* Mg$_{11}$As$_{4}$Se$_{5}$ [R$\bar{3}$m]: DFT (r2SCAN) energy of formation -1.1 eV per atom